r2SCAN meta-GGA gives AuNb₂Ti (#123) a formation enthalpy of -0.15 eV/atom.
r2SCAN meta-GGA predicts that CuLa₂Pt₂ (#71) has a formation enthalpy of -0.92 eV/atom.